First-principles data

According to HSE06, the (11-20) facet of ordered LaIn0.25Ga0.75 (#166) (film thickness 13.3 Å) (remark: doubtful: the cell's symmetry or starting geometry may have kept it from a lower structure) has a WF of 3.10 eV. According to r2SCAN, a free-standing 2D crystal of Hf2V2S4TeSe3 (remark: doubtful) has a WF of 5.66 eV. At the r2SCAN level, the (10-10) surface of Sc3CoGa3Sn2 (P-62m) (6.0 Å film) shows a WF of 4.03 eV. According to PBEsol, the (100) facet of YRhPO (#129) (film thickness 7.8 Å) has a WF of 4.12 eV. At the rVV10 level, a free-standing 2D crystal of ZnIn2Se4 (zinc indium selenide) (#156) (2-layer slab) (remark: doubtful: the k-mesh, or the interpolation on it, may be too coarse) shows a WF of 6.57 eV. At the r2SCAN level, the (001) surface of Ni8SnAs2 (P-1) (12.0 Å film) shows a WF of 4.83 eV. According to r2SCAN, the (11-20) facet of SrAu2Ga intermetallic (#194) (film thickness 11.3 Å) has a WF of 3.57 eV. At the HISS level, a film, in (110) orientation, of EuIn4 intermetallic (about 9 Å thick, with magnesium in place of the outermost indium) shows a WF of 3.27 eV. According to EV93, the (110) facet of Y4AgAl3 intermetallic (#123) (film thickness 12.6 Å) has a WF of 3.09 eV. At the rev-vdW-DF2 level, a sheet of ZrTi2Te6 (P-31m) (1 layer) shows a WF of 5.05 eV. At the AM05 level, the (100) facet of MgAuZn2 intermetallic (#119) (film thickness 6.1 Å) shows a WF of 3.65 eV. At the HSE06 level, the (101) facet of Ga6Sn intermetallic (#125) (film thickness 7.1 Å) shows a WF of 4.01 eV. According to r2SCAN+rVV10, a free-standing 2D crystal of GeBi2S2Te2 (#160) (2-layer slab) (remark: doubtful) has a WF of 3.93 eV. At the HSE06 level, the (101) facet of ZrAu intermetallic (#123) (film thickness 9.8 Å) shows a WF of 4.19 eV. At the PBEsol level, the (100) surface of Ti5AlSn2 (I4/mcm) (10.5 Å film) shows a WF of 4.33 eV. According to r2SCAN+SOC, the (010) surface of Hf3NbCN2 (Imm2) (4.5 Å film) has a WF of 2.93 eV. According to PBEsol, the (110) surface of YZrN2 (P4/mmm) (7.0 Å film) has a WF of 2.01 eV. According to PBEsol, the (001) surface of RhNi4Cu4 (I4/mmm) (5.3 Å film) has a WF of 4.94 eV. According to HISS, the (11-20) facet of BaYPd2Ga2 intermetallic (#164) (film thickness 4.5 Å) has a WF of 3.42 eV. At the vdW-DF3-opt1 level, the (001) surface of SrPtIn (P213) (3.5 Å film) shows a WF of 3.82 eV. At the HSE06 level, the (100) facet of FePdNi4 intermetallic (#12) (film thickness 3.8 Å) shows a WF of 4.07 eV. At the HSE06 level, the (110) facet of Mg3Ir2Ag intermetallic (#123) (film thickness 4.5 Å) (remark: doubtful) shows a WF of 3.29 eV. According to SG4, the (100) facet of YCo2Ge2 (yttrium cobalt germanide) (#129) (film thickness 6.0 Å) has a WF of 3.97 eV. At the MGGAC level, the (110) surface of Bi2Pd (Fm-3m) (7.2 Å film) shows a WF of 4.36 eV. According to BLYP, the (001) surface of AuCu3Al2 (I41/amd) (11.5 Å film) has a WF of 3.93 eV. At the r2SCAN level, the (110) facet of La8Ag2Al intermetallic (#12) (film thickness 9.8 Å) shows a WF of 2.69 eV. At the PBEsol level, the (100) facet of SrMnNiGe2 (strontium manganese nickel germanide) (#119) (film thickness 4.1 Å) shows a WF of 3.32 eV. According to vdW-DF3-opt1, the (110) surface of Sr2PdCuAs4 (Amm2) (7.9 Å film) has a WF of 3.91 eV. According to PBEsol, the (001) facet of Pt4Sn intermetallic (#74) (film thickness 22.0 Å) has a WF of 4.98 eV. According to vdW-DF2, the (001) facet of RuGeSi (#129) (film thickness 10.7 Å) (remark: doubtful) has a WF of 4.64 eV. According to mBEEF, the (0001) facet of VMo4 intermetallic (#166) (film thickness 8.9 Å) has a WF of 3.95 eV. According to PBEsol, the (0001) facet of TaRh3 intermetallic (#166) (film thickness 11.0 Å) has a WF of 5.04 eV.